Q: What does r2SCAN on r2SCAN+rVV10 geometries give for an N atom (in C6H18N3Zr; bonded to 2 C and Zr, and to Si of the surface) of reacted Zr(NMe2)4 (split into C6H18FN3Zr (with F from the slab, on O and Si) and C2H6N (on Si)) on SiO₂(101) (α-cristobalite, 4.9 F nm⁻²) (coverage 0.61 per nm²) (remark: other products may be lower)?
A: The initial-state Bader charge of N (no core hole) is -1.42 e, the atoms-in-molecules (AIM) charge on N with the core vacancy present and its charge counted is -1.28 e and the increase in the adsorbate's Bader electron population with the core hole (an overestimate of the charge transfer) is 0.18.

Task: estimate the r²SCAN result for the Hᵢ–C_B pair in h-boron nitride (at the measured lattice, charge 0).
Answer: N Bader charge (one atom, 4.2 Å from the defect center) -2.22 e

Q: What does r2SCAN on r2SCAN+rVV10 geometries give for an N atom (in a molecule with no bond to the surface; bonded to 2 C and Ta; N-C 1.45 Å, N-Ta 1.98 Å) of intact adsorbed Ta(NMe2)5 on α-Al₂O₃ (0001) (hydroxylated, bridging OH: 15.3 nm⁻²) (coverage 0.73 per nm²)?
A: The initial-state Bader charge of N (no core hole) is -1.29 e, the atoms-in-molecules (AIM) charge on N with the core vacancy present and its charge counted is -1.20 e and the increase in the adsorbate's Bader electron population with the core hole (an overestimate of the charge transfer) is 0.05.

Q: What does r2SCAN on r2SCAN+rVV10 geometries give for a surface N atom (bonded to 2 Si, and to Hf of the adsorbate; 0.2 Å below the adsorbate-free surface's top heavy atom; one of 3 alike) beside intact adsorbed HfCp(NMe2)3 on β-Si₃N₄ (0001) surface without adsorbates (coverage 0.67 per nm²) (remark: the surface is metastable, as it has a lower form; partly dissociated, with a bond stretched by over 18%; at best metastable, as a reacted form is lower)?
A: The initial-state Bader charge of N (no core hole) is -2.16 e, the atoms-in-molecules (AIM) charge on N with the core vacancy present and its charge counted is -1.64 e and the full span of initial-state N 1s XPS shifts within the set of like atoms (highest − lowest) is 0.43 eV.

Q: What does r2SCAN on r2SCAN+rVV10 geometries give for an N atom (bonded to N and O) of intact adsorbed N2O on clean (101) face of TiO₂ in the anatase structure (coverage 0.86 per nm²) (remark: less sure, as electrons probably drifted into a level that the hole pulls down)?
A: The atoms-in-molecules (AIM) charge on N with the core vacancy present and its charge counted is -0.33 e and the increase in the adsorbate's Bader electron population with the core hole (an overestimate of the charge transfer) is 0.32.

Task: estimate the r2SCAN on r2SCAN+rVV10 geometries result for an N atom (bonded to N and O, and to Cu of the surface) of intact adsorbed N2O on clean Cu(100) (coverage 0.99 per nm²) (remark: at best metastable, as a reacted form is lower).
Answer: initial-state Bader charge of N (no core hole) 0.05 e, atoms-in-molecules (AIM) charge on N with the core vacancy present and its charge counted -0.35 e and increase in the adsorbate's Bader electron population with the core hole (an overestimate of the charge transfer) 0.93

Task: estimate the r2SCAN on r2SCAN+rVV10 geometries result for an N atom (bonded to 2 H, and to Ti of the surface) of intact adsorbed NH2 on fully NH-covered TiN(111), with NH on the N sites that continue the bulk lattice (coverage 1.08 per nm²) (remark: an idealized termination; at best metastable, as a reacted form is lower; a bond of the surface opens; the hole is probably overscreened in this small cell).
Answer: atoms-in-molecules (AIM) charge on N with the core vacancy present and its charge counted -1.35 e and increase in the adsorbate's Bader electron population with the core hole (an overestimate of the charge transfer) 0.66

Q: What does r2SCAN on r2SCAN+rVV10 geometries give for an N atom (bonded to N and O, and to 2 W of the surface) of intact adsorbed N2O on clean W(110) (coverage 0.88 per nm²) (remark: at best metastable, as a reacted form is lower)?
A: The initial-state Bader charge of N (no core hole) is -0.30 e, the atoms-in-molecules (AIM) charge on N with the core vacancy present and its charge counted is -0.48 e and the increase in the adsorbate's Bader electron population with the core hole (an overestimate of the charge transfer) is 0.88.

Q: What does r2SCAN on r2SCAN+rVV10 geometries give for an N atom (in C12H29N3Ta; bonded to 2 C and Ta, and to Hf of the surface) of the adsorbed product of the step O-H* + Ta(NtBu)(NEt2)3 → O-Ta(NtBu)(NEt2)2* + HNEt2 on hydroxyl-covered monoclinic HfO₂(1̄11) with OH densities of 2.3 nm⁻² (terminal) and 2.3 nm⁻² (bridging) (coverage 0.76 per nm²) (remark: the product may have lower forms)?
A: The initial-state Bader charge of N (no core hole) is -1.29 e, the atoms-in-molecules (AIM) charge on N with the core vacancy present and its charge counted is -1.20 e and the increase in the adsorbate's Bader electron population with the core hole (an overestimate of the charge transfer) is 0.22.

Task: estimate the r2SCAN on r2SCAN+rVV10 geometries result for an N atom (bonded to 2 C and Si, and to Zn of the surface) of intact adsorbed SiMe3(NMe2) on fluorinated wurtzite ZnO(101̄0) (F coverage 11.9 nm⁻²) (coverage 0.75 per nm²) (remark: the surface is metastable, as it has a lower form; a bond of the surface opens).
Answer: initial-state Bader charge of N (no core hole) -1.44 e, atoms-in-molecules (AIM) charge on N with the core vacancy present and its charge counted -1.30 e and increase in the adsorbate's Bader electron population with the core hole (an overestimate of the charge transfer) 0.19

Q: What does r2SCAN on r2SCAN+rVV10 geometries give for an N atom (bonded to 2 H and C, and to Zr of the surface; donating an H bond to O) of intact adsorbed (3-aminopropyl)triethoxysilane on hydroxylated (1̄11) face of monoclinic-phase ZrO₂ bearing 4.5 bridging OH groups per square nanometer (coverage 0.75 per nm²) (remark: a bond of the surface opens)?
A: The initial-state Bader charge of N (no core hole) is -1.27 e, the atoms-in-molecules (AIM) charge on N with the core vacancy present and its charge counted is -1.28 e and the increase in the adsorbate's Bader electron population with the core hole (an overestimate of the charge transfer) is 0.19.

Task: estimate the r2SCAN on r2SCAN+rVV10 geometries result for an N atom (in C4H13N2OTi; bonded to 2 C and Ti, and to Ga of the surface) of the adsorbed product of the step O-Ti(NMe2)3* + H2O → O-Ti(NMe2)2(OH)* + HNMe2 (earlier: Ti(NMe2)4 binds at O-H and loses NMe2 as HNMe2) on amorphous InGaZnO₄ surface at a coverage of 6.9 OH per nm² (coverage 0.86 per nm²) (remark: one small patch, and a learned potential made the glass; the surface is metastable, as it has a lower form; the product may have lower forms).
Answer: initial-state Bader charge of N (no core hole) -1.27 e, atoms-in-molecules (AIM) charge on N with the core vacancy present and its charge counted -1.20 e and increase in the adsorbate's Bader electron population with the core hole (an overestimate of the charge transfer) 0.29

Q: What does r2SCAN on r2SCAN+rVV10 geometries give for an N atom (in C6H18HfN3; bonded to 2 C and Hf; one of 3 alike) of the adsorbed product of the step Hf(NMe2)4 → Hf(NMe2)3* + NMe2* on clean InAs(110) surface (coverage 0.64 per nm²) (remark: the product may have lower forms)?
A: The initial-state Bader charge of N (no core hole) is -1.30 e, the atoms-in-molecules (AIM) charge on N with the core vacancy present and its charge counted is -1.20 e, the increase in the adsorbate's Bader electron population with the core hole (an overestimate of the charge transfer) is 0.19 and the full span of initial-state N 1s XPS shifts within the set of like atoms (highest − lowest) is 0.07 eV.

Q: What does r²SCAN give for the Li_Al–C_N pair in w-aluminum nitride (charge -1)?
A: The mean QTAIM charge q(N) of 3 atoms 2.4 Å from the centre of the defect is -2.31 e, the mean QTAIM charge q(Al) of 3 atoms 2.5 Å from the centre of the defect is 2.37 e, the mean QTAIM charge q(Al) of 5 atoms 3.2 Å from the centre of the defect is 2.40 e, the mean QTAIM charge q(Al) of 3 atoms 3.8 Å from the centre of the defect is 2.39 e, the mean QTAIM charge q(N) of 4 atoms 3.9 Å from the centre of the defect is -2.36 e and the Al Bader charge (one atom, 4.1 Å from the defect center) is 2.40 e.